Computed values

Calculations on a Ru atom occupying a Ti lattice site in tetragonal strontium titanate (charge 0, spin 1, about C1 symmetry, nucleus: O with 1 Ti at 1.92 Å, 1 Ru at 1.99 Å and 2 Sr at 2.66 Å, 1.99 Å from the atom with the most spin) with HSE06 (remark: some of the distortion may be the host's own) yield a ¹⁷O HFC principal value Aii (lowest in magnitude) of 2.56 MHz, a ¹⁷O A-tensor eigenvalue of intermediate magnitude of 4.12 MHz, a principal component of A(¹⁷O) with the largest absolute value of -7.02 MHz and an A_iso^core(¹⁷O) of 1.88 MHz.
Calculations on a N atom occupying an O lattice site next to a Mg atom occupying an Al lattice site in corundum (alumina) (charge +3, spin 1/2, about C1 symmetry, nucleus: O with 1 N at 1.35 Å and 3 Al at 1.97 to 2.15 Å, 1.35 Å from the atom with the most spin) with HSE06 yield a ¹⁷O HFC principal value Aii (lowest in magnitude) of 6.78 MHz, a ¹⁷O A-tensor eigenvalue of intermediate magnitude of 9.08 MHz, a principal component of A(¹⁷O) with the largest absolute value of -51.2 MHz and an A_iso^core(¹⁷O) of 13.6 MHz.
Calculations on an O vacancy next to a Zn atom occupying a Sn lattice site in rutile tin dioxide [P4_2/mnm, no. 136] (charge +1, spin 1/2, about Cs symmetry, nucleus: O with 2 Sn at 2.15 to 2.17 Å and 1 Zn at 2.30 Å, with the most spin) with HSE06 yield a ¹⁷O HFC principal value Aii (lowest in magnitude) of 81.3 MHz, a ¹⁷O A-tensor eigenvalue of intermediate magnitude of 83.2 MHz, a principal component of A(¹⁷O) with the largest absolute value of -319 MHz and an A_iso^core(¹⁷O) of 115 MHz.
With HSE06, we obtain for Al on Y's site next to Zr on Y's site in cubic Y2O3 [Ia-3] (charge 0, spin 1/2, on the Y site with 6 O at a mean 2.28 Å and the Y site with 6 O at a mean 2.28 Å, about C1 symmetry, nucleus: O with 1 Al at 1.83 Å and 3 Y at 2.40 to 2.46 Å, 2.42 Å from the atom with the most spin) a ¹⁷O HFC principal value Aii (lowest in magnitude) of -19.1 MHz, a ¹⁷O A-tensor eigenvalue of intermediate magnitude of -19.6 MHz, a principal component of A(¹⁷O) with the largest absolute value of -24.9 MHz and an A_iso^core(¹⁷O) of 0.63 MHz.
Calculations on a F interstitial defect next to a Ge atom occupying a Zr lattice site in monoclinic zirconia [P2_1/c, no. 14] (charge 0, spin 1/2, about C1 symmetry, nucleus: O with 1 O at 2.07 Å and 3 Zr at 2.21 to 2.25 Å, part of the defect and with the most spin) with HSE06 (remark: a lower, rearranged state exists) yield a ¹⁷O HFC principal value Aii (lowest in magnitude) of 42.0 MHz, a ¹⁷O A-tensor eigenvalue of intermediate magnitude of 42.6 MHz, a principal component of A(¹⁷O) with the largest absolute value of -253 MHz and an A_iso^core(¹⁷O) of 85.8 MHz.
With HSE06, we obtain for a Zr atom occupying a Si lattice site next to a C atom occupying a Si lattice site in α-quartz silica [P3_221, no. 154] (charge +1, spin 1/2, about C1 symmetry, nucleus: O with 1 C at 1.30 Å and 1 Si at 1.69 Å, 2.74 Å from the atom with the most spin) a ¹⁷O HFC principal value Aii (lowest in magnitude) of -6.88 MHz, a ¹⁷O A-tensor eigenvalue of intermediate magnitude of -7.04 MHz, a principal component of A(¹⁷O) with the largest absolute value of -13.8 MHz and an A_iso^core(¹⁷O) of 1.43 MHz.
With HSE06, we obtain for a F atom occupying an O lattice site next to a F atom occupying an O lattice site in magnesium oxide (charge +1, spin 1/2, about D2h symmetry, nucleus: O with 6 Mg at 2.02 to 2.14 Å, 2.02 Å from the atom with the most spin, mean of 4 alike) (remark: this charge is never the stable one) a ¹⁷O HFC principal value Aii (lowest in magnitude) of -21.8 MHz, a ¹⁷O A-tensor eigenvalue of intermediate magnitude of -21.8 MHz, a principal component of A(¹⁷O) with the largest absolute value of -23.6 MHz and an A_iso^core(¹⁷O) of -0.19 MHz.
Calculations on a Ti atom occupying a Hf lattice site next to an In atom occupying a Hf lattice site in m-hafnium oxide (charge 0, spin 1/2, about C1 symmetry, nucleus: O with 1 Ti at 1.89 Å and 2 Hf at 2.15 to 2.19 Å, 2.59 Å from the atom with the most spin) with HSE06 (remark: a lower, rearranged state exists) yield a ¹⁷O HFC principal value Aii (lowest in magnitude) of -1.79 MHz, a ¹⁷O A-tensor eigenvalue of intermediate magnitude of -2.49 MHz, a principal component of A(¹⁷O) with the largest absolute value of -40.9 MHz and an A_iso^core(¹⁷O) of 11.1 MHz.
Calculations on an Y atom occupying a Hf lattice site next to a B atom occupying a Si lattice site in hafnium silicate [I4_1/amd, no. 141] (charge -1, spin 1/2, about Cs symmetry, nucleus: O with 1 B at 1.48 Å, 1 Hf at 2.20 Å and 1 Y at 2.44 Å, with the most spin) with HSE06 yield a ¹⁷O HFC principal value Aii (lowest in magnitude) of 39.5 MHz, a ¹⁷O A-tensor eigenvalue of intermediate magnitude of 39.6 MHz, a principal component of A(¹⁷O) with the largest absolute value of -194 MHz and an A_iso^core(¹⁷O) of 65.9 MHz.
With HSE06, we obtain for a Sn atom occupying a Ga lattice site next to a Ca atom occupying a Ga lattice site in monoclinic gallium oxide (charge +1, spin 1/2, on the Ga site with 6 O at a mean 2.00 Å and the Ga site with 6 O at a mean 2.00 Å, about C1 symmetry, nucleus: O with 3 Ga at 1.84 to 1.97 Å, 2.78 Å from the atom with the most spin) a ¹⁷O HFC principal value Aii (lowest in magnitude) of -2.18 MHz, a ¹⁷O A-tensor eigenvalue of intermediate magnitude of -2.46 MHz, a principal component of A(¹⁷O) with the largest absolute value of -38.4 MHz and an A_iso^core(¹⁷O) of 10.0 MHz.
With HSE06, we obtain for a H interstitial defect next to a Ta atom occupying a Hf lattice site in ordered Hf0.5Zr0.5O2 [Pc, no. 7] (polar orthorhombic phase, Hf and Zr in alternate (001) planes, charge +1, spin 1/2, about C1 symmetry, nucleus: O with 1 Ta at 2.08 Å, 2 Zr at 2.13 to 2.26 Å and 1 Hf at 2.30 Å, 2.08 Å from the atom with the most spin) (remark: this charge is never the stable one) a ¹⁷O HFC principal value Aii (lowest in magnitude) of -2.63 MHz, a ¹⁷O A-tensor eigenvalue of intermediate magnitude of 4.06 MHz, a principal component of A(¹⁷O) with the largest absolute value of 5.62 MHz and an A_iso^core(¹⁷O) of 0.16 MHz.
Calculations on Li on Zn's site next to Mg on Zn's site in wurtzite ZnO [P63mc] (charge 0, spin 1/2, about Cs symmetry, nucleus: O with 1 Li at 1.88 Å and 3 Zn at 1.94 to 1.95 Å, 3.41 Å from the atom with the most spin, mean of 2 alike) with HSE06 yield a ¹⁷O HFC principal value Aii (lowest in magnitude) of 1.03 MHz, a ¹⁷O A-tensor eigenvalue of intermediate magnitude of 1.05 MHz, a principal component of A(¹⁷O) with the largest absolute value of -8.43 MHz and an A_iso^core(¹⁷O) of 2.60 MHz.
Calculations on a Co atom occupying a Ti lattice site in anatase titanium dioxide (charge -1, spin 2, about Cs symmetry, nucleus: O with 2 Ti at 1.87 to 1.94 Å and 1 Co at 2.02 Å, 2.02 Å from the atom with the most spin) with HSE06 yield a ¹⁷O HFC principal value Aii (lowest in magnitude) of -13.2 MHz, a ¹⁷O A-tensor eigenvalue of intermediate magnitude of -13.4 MHz, a principal component of A(¹⁷O) with the largest absolute value of -22.6 MHz and an A_iso^core(¹⁷O) of 2.70 MHz.
With HSE06, we obtain for a Cu atom occupying a Ge lattice site in rutile germanium dioxide (charge 0, spin 3/2, about Cs symmetry, nucleus: O with 2 Ge at 1.85 Å and 1 Cu at 1.95 Å, 1.95 Å from the atom with the most spin, mean of 2 alike) a ¹⁷O HFC principal value Aii (lowest in magnitude) of -20.1 MHz, a ¹⁷O A-tensor eigenvalue of intermediate magnitude of -22.1 MHz, a principal component of A(¹⁷O) with the largest absolute value of -42.6 MHz and an A_iso^core(¹⁷O) of 6.13 MHz.